DFT results

Q: What does r²SCAN+U+rVV10 give for KAgMnI$_4$ (I$\bar{4}$, no. 82)?
A: The per-atom electron population of the occupied I(5p) states is 5.6 and the mean energy of the filled iodine 5p states measured from the valence band edge is -1.78 eV.

Task: estimate the r2SCAN result for HfTi$_2$InB (P4/mmm, no. 123).
Answer: ε$_2$^inter(0.5 eV) 34, ε$_2$^inter(0.75 eV) 18, ε$_2$^inter(1 eV) 11, ε$_2$^inter(1.25 eV) 11, ε$_2$^inter(1.5 eV) 17 and ε$_2$^inter(2 eV) 19

Q: What does HSE06 give for ErWO4Br (P-1) (remark: 4f levels left out)?
A: The calculated minimum direct band gap is 3.94 eV, the calculated band gap in the presence of spin-orbit coupling is 3.62 eV and the calculated direct band gap with SOC is 3.86 eV.

Q: What does r²SCAN+rVV10 give for CuZnTe$_2$ (I$\bar{4}$2d, no. 122)?
A: The abs. cross section per particle volume (small sphere in water, 400–700 nm) is 6.5 μm²/μm³ and the abs. cross section per particle volume (small sphere in water, 700–1350 nm) is 31 μm²/μm³.

Q: What does r2SCAN give for CsGdCu$_2$P$_2$ (P$\bar{3}$m1, no. 164)?
A: The closest Cu–P contact distance is 2.33 Å, the closest Gd–P contact distance is 2.95 Å and the closest Cs–Cu contact distance is 3.65 Å.

Task: estimate the r2SCAN result for LaNi$_2$Si$_3$ (I4/mmm, no. 139).
Answer: bare Drude plasma energy 4.01 eV, minimum unscreened ħω_p over polarizations 2.36 eV, lowest plasmon frequency 15.50 eV, percentage of solar radiation absorbed by an opaque slab 46 %, T$_{lum}$ (film thickness 10 nm) 34 % and width of the hyperbolic frequency range 0.00 eV

Task: estimate the r2SCAN result for Sc$_4$BiSe$_2$ (Cmcm, no. 63).
Answer: Sc 3d partial density of states at the Fermi level per eV per Sc atom 0.85, Bi 6s partial density of states at the Fermi level per eV per Bi atom 0.005, Bi 6p partial density of states at the Fermi level per eV per Bi atom 0.063 and Se 4p partial density of states at the Fermi level per eV per Se atom 0.035

Q: What does r²SCAN+rVV10 give for Tl$_3$NdAc$_2$Te$_6$ (C2/m, no. 12)?
A: The closest Nd–Te contact distance is 3.20 Å, the closest Ac–Te contact distance is 3.32 Å and the closest Tl–Te contact distance is 3.45 Å.